{"compound": "FeSn2", "space_group": "Fmmm", "system": "Y substituting for Sn (site 1 of 2), 1 in 24", "method": "DFT-PBEsol", "N(E) within ~0.4 eV of EF [states/eV per atom]": 0.583, "spin polarisation near the Fermi level [%]": -1.38, "cell spin magnetic moment [μB]": 0.593, "maximum site-projected spin moment [μB]": 1.752}
{"compound": "tetragonal Ag1 Cu2 Y5", "space_group": "I4/mcm", "system": "V(Y)⁰ (12-fold site), 32-atom simulation cell", "method": "TM", "N(E) within ~0.4 eV of EF [states/eV per atom]": 1.225}
{"compound": "hexagonal S1 Zr2", "space_group": "P63/mmc", "method": "DFT-r2SCAN", "N(E) within ~0.4 eV of EF [states/eV per atom]": 0.473}
{"compound": "monoclinic Ge2 Pt4 Sr3", "space_group": "C2/m", "system": "La(Sr) (12-fold site), on 1 of 9 sublattice sites", "method": "HSE03", "N(E) within ~0.4 eV of EF [states/eV per atom]": 0.363}